Computed values

transition-state theory on optB88-vdW//r2SCAN+rVV10 run on a-SiO₂ (4.1 OH/nm²), reaction O-H* + Cu(dmap)2 → O-Cu(dmap)* + Hdmap (Cu(dmap)2 = bis(1-dimethylamino-2-propoxo)copper), cell footprint 1.45 nm², gas pressure set to 10 Pa (remark: r2SCAN+rVV10 missed its lab check on sticking probabilities; no saddle was found; one patch of a glass that a learned potential made; the slab has a lower form) finished: log10 of the site-normalised net rate (s⁻¹) at 150 °C, parallel reactions not considered = 3.2, log10 of the site-normalised net rate (s⁻¹) at 250 °C, parallel reactions not considered = 4.1, log10 of the site-normalised net rate (s⁻¹) at 350 °C, parallel reactions not considered = 4.1, log10 of the site-normalised net rate (s⁻¹) at 450 °C, parallel reactions not considered = 4.1
transition-state theory on optB88-vdW//r2SCAN+rVV10 run on a-HfO₂ (6.7 OH/nm²), HfCl4 adsorbed on a full inhibitor layer of benzotriazole (bound by benzotriazole + OH* → C6H4N3* + H2O; 4.2 per nm²), less one molecule per cell,, in-plane cell area 1.19 nm² (remark: not checked against measurements; it binds more strongly between the inhibitors; one patch of a glass that a learned potential made; rates may be too high at low temperature; with estimated vibrations) finished: Arrhenius activation energy Ea,des for desorption of the intact molecule, T = 250 °C = 1.14 eV, log10 of the rate coefficient for molecular desorption in s⁻¹ at 150 °C = 5.3, log10 of the rate coefficient for molecular desorption in s⁻¹ at 250 °C = 7.9, log10 of the rate coefficient for molecular desorption in s⁻¹ at 350 °C = 9.6
transition-state theory on rev-vdW-DF2//r2SCAN+rVV10 run on bare W(110), reaction [C6H5N]H* + MoO2(acac)2 → [C6H5N]MoO2(acac)* + Hacac (MoO2(acac)2 = bis(acetylacetonato)dioxomolybdenum) at a full inhibitor layer of aniline (bound by aniline → C6H6N* + ½ H2; 2.7 per nm²), 1.48 nm² cell, gas at 10 Pa (remark: not checked against measurements; from a constrained structure, not a true saddle; with estimated vibrations) finished: log10 k_fwd (k_fwd in s⁻¹, adsorbed reactant) at 250 °C = -2.2
transition-state theory on rev-vdW-DF2//r2SCAN+rVV10 run on bare Ru(0001), reaction Ru(tmm)(CO)3 → C7H5O3Ru* + H* (by C-H scission; Ru(tmm)(CO)3 = tricarbonyl(trimethylenemethane)ruthenium) at a full inhibitor layer of p-toluidine (bound by toluidine → C7H8N* + ½ H2; 1.9 per nm²), 1.57 nm² cell, gas at 10 Pa (remark: not checked against measurements; no path to this product was searched; the inhibitors move aside, over an unknown barrier; with estimated vibrations) finished: log10 of the site-normalised net rate (s⁻¹) at 150 °C, parallel reactions not considered = -12.0, log10 of the site-normalised net rate (s⁻¹) at 250 °C, parallel reactions not considered = -10.0, log10 of the site-normalised net rate (s⁻¹) at 350 °C, parallel reactions not considered = -8.5
transition-state theory on HSE06-D3(BJ)//r2SCAN+rVV10 run on Si(110):H with one Si–H bond per top-layer atom, reaction Si-H* + RuO4 → Si-(RuO4·H)*, cell footprint 1.25 nm², gas pressure set to 10 Pa (remark: r2SCAN+rVV10 missed its lab check on sticking probabilities; a lower path may exist; a lower, reacted state exists) finished: decadic logarithm of the reverse reaction rate constant, k in s⁻¹, at 250 °C = -19.4, log10 of the reaction probability at 250 °C = -1.6
rev-vdW-DF2//r2SCAN+rVV10 run on bare TiN(100) slab, reaction RuCpEt(CO)2 → Ru(C5H5)Et(CO)* + CO* (RuCpEt(CO)2 = dicarbonyl(cyclopentadienyl)(ethyl)ruthenium) at a full inhibitor layer of butanethiol (bound by BuSH → C4H9S* + ½ H2; 5.6 per nm²), in-plane cell area 1.78 nm² (remark: not checked against measurements; a structure isn't fully relaxed; from a constrained structure, not a true saddle; its electronic state is in doubt; other bonds change too; the reference layer relaxed to a lower form) finished: surface reaction barrier starting from the adsorbed state = 5.72 eV
r2SCAN+rVV10 run on bare Cu(111), triisobutylaluminium adsorbed, 1.48 nm² cell finished: molecular E_ads, negative for exothermic adsorption = -1.83 eV
ωB97M-V//r2SCAN+rVV10 run on β-Si3N4(0001) with 6.0 OH and 6.0 NH per nm², carrying the product of O-H* + Mo(MeCp)(CO)2(NO) → O-Mo(CO)2(NO)* + MeCpH, reaction Mo(CO)2(NO)* + H2 → Mo(CO)(NO)(H2)* + CO, 1.50 nm² cell (remark: not checked against measurements; the precursor's own reaction is doubtful; the slab has a lower form) finished: ΔE, separated reactants → adsorbed products = 0.67 eV, ΔE_rxn (separated reactants → separated products) = 0.87 eV, product desorption energy = 0.19 eV
rev-vdW-DF2//r2SCAN+rVV10 run on hydroxylated w-ZnO(0001) with 5.6 bridging OH nm⁻², reaction O-H* + Hf(NEtMe)4 → O-Hf(NEtMe)3* + HNEtMe (Hf(NEtMe)4 = tetrakis(ethylmethylamido)hafnium), in-plane cell area 1.08 nm² (remark: not checked against measurements; other bonds change too; the polar slab has an unscreened field) finished: ΔE, separated reactants → adsorbed products = -2.88 eV, ΔE_rxn (separated reactants → separated products) = -2.51 eV, product desorption energy = 0.38 eV